DFT results

Compound & Symmetry & Case & Functional & Remark & Result & measured \\
\hline
Ga2SnTe & I-42d & - & PET-OMat-S (machine-learned potential) & - & volume per atom 31.4 Å³ per atom & - \\
C & R-3m & +0.5% uniaxial strain along [0001] & GFN1-xTB (tight binding) & - & computed VBM–CBM gap 0.00 eV & unstrained C (diamond, Fd-3m): band gap 5.45 eV \\
tetragonal Lu$_{5}$PSe$_{4}$ & I4/mmm & - & LDA & doubtful: it includes the strain energy of another functional's geometry & E$_{form}$ -1.69 eV/atom & - \\
trigonal Br$_{6}$KSc$_{2}$ & P$\bar{3}$1m & - & LDA & - & electronic density of states near the Fermi level (within about 0.2 eV) 1.118 states/eV per atom & - \\
cubic InLi$_{2}$Ni & F$\bar{4}$3m & - & r2SCAN & - & wavenumber of the lowest-lying optical phonon at the Brillouin zone centre (negative if imaginary) 154.1 cm-1 & - \\
trigonal Fe$_{2}$Ga$_{2}$O$_{5}$ & P$\bar{3}$m1 & no spin & vdW-DF-cx & - & electronic density of states near the Fermi level (within about 0.4 eV) 1.059 states/eV per atom & - \\
trigonal Cl$_{6}$CrInSn & P3 & - & r2SCAN+rVV10 & - & bulk modulus K 22 GPa & - \\
tetragonal Al$_{2}$Mo$_{2}$Ti & P4/mbm & -3.6% biaxial strain in the (110) plane, other dimensions held & r2SCAN & - & electronic density of states near the Fermi level (within about 0.2 eV) 0.313 states/eV per atom; strain energy per atom 59.22 meV atom⁻¹; average in-plane stress (σ$_{xx}$ + σ$_{yy}$)/2 (tensile > 0) -18.58 GPa & - \\